[transition-state theory on r²SCAN+rVV10 (no better than guessing on published processes)] bare W(110) surface versus an amorphous Si3N4 surface with 4.3 NH2 per nm² and 4.3 NH per nm², initial uptake of MoCl5 after the inhibitor methanesulfonic acid (100 Pa; a full layer wherever it stays), precursor at 10 Pa (remark: this method missed its lab check on sticking probabilities; first steps on ideal surfaces, not a film's selectivity; one patch of a glass that a learned potential made; the slab has a lower form; this approach missed its lab check on selectivity; uptake on Si3N4 is rough): log10 of the ratio of the uptake rate on W(110) to that on Si3N4 at 250 °C = 18.9